Within r²SCAN, the (001) surface plane of ruthenium silicide (RuSi2) in Cmce (outermost layer Ru, subsurface 2 Si, from the bulk band edges) is found to have an electron affinity (EA) of 3.84 eV.
Within HSE, a KCdZn2(BO3)2F(0001) slab in P-31c (outermost layer KF, subsurface Zn, from the bulk band edges) is found to have an electron affinity (EA) of 1.26 eV.
an ordered Mg0.5Cd0.5SnP2(001) slab in I-4 (outermost layer half a layer of P, subsurface CdSn, from the bulk band edges) was studied in r2SCAN+rVV10, where its electron affinity (EA) equals 4.24 eV.
Within HSE, the (010) surface of SrSiN2 in P21/c (ending in Sr over N, from the bulk band edges) is found to have an electron affinity (EA) of 0.20 eV.